compound	symmetry	system	functional	mean outward displacement of first-shell atoms from the defect site [Å]	maximum host-atom displacement Δr_max [Å]
Ge3Si7	C2	neutral Si vacancy (site 3 of 4), 30-atom cell	DFT (r2SCAN)	-0.190	0.274
LaAu2Si2	I4/mmm, no. 139	neutral La-on-Au antisite defect, supercell size: 25 atoms	DFT (PBE)	0.243	0.243
TaSi4C5	P3m1, no. 156	neutral C-on-Si antisite defect (site 3 of 4), supercell size: 40 atoms	DFT (r2SCAN)	-0.205	0.221
Pt3NiGeSi3	Pm	neutral Si-on-Ge antisite, 32-atom cell	DFT (PBE)	-0.066	0.090
InGa5P5As	P3m1, no. 156	neutral Ga-on-As antisite defect, supercell size: 48 atoms	DFT (PBE)	0.012	0.084
Ge2Sn	P-3m1, no. 164	neutral vacancy on the Ge sublattice (next to 4 Ge), supercell size: 24 atoms	DFT (PBE)	-0.373	0.644
Mg2PtAg	P4/mmm, no. 123	neutral vacancy on the Mg sublattice, supercell size: 32 atoms	DFT (PBEsol)	-0.041	0.100
GeSiN2O	Cm, no. 8	neutral Ge-on-Si antisite defect, supercell size: 30 atoms	DFT (PBEsol)	0.094	0.176
ZrTiS4	P-3m1	neutral Zr vacancy, 24-atom cell	PBE+D3(BJ)	-0.045	0.047
C15 ZrW2	-	neutral W-on-Zr antisite defect, supercell size: 24 atoms	DFT (r2SCAN)	-0.018	0.021
NaSi2N3	Cm, no. 8	neutral vacancy on the N sublattice (3-fold site), supercell size: 36 atoms	DFT (r2SCAN)	-0.052	0.203
ordered Sb2Se0.5Te2.5	P1, no. 1	neutral vacancy on the Sb sublattice (site 3 of 4), supercell size: 30 atoms	DFT (PBE)	-0.004	0.182
InGaSc2N4	P3m1	neutral Sc vacancy (site 2 of 2), 32-atom cell	DFT (r2SCAN)	0.198	0.368
lithium hydrogen sulfide	Pmc21, no. 26	neutral vacancy on the H sublattice (site 1 of 2), supercell size: 24 atoms	DFT (r2SCAN)	0.085	0.090
GaAl3O6	R3	neutral Al vacancy (site 2 of 3), 40-atom cell	DFT (PBEsol)	0.155	0.178
ordered Si0.125Ge0.875	P-43m, no. 215	neutral vacancy on the Ge sublattice (next to 4 Ge), supercell size: 64 atoms	DFT (PBE)	-0.300	0.306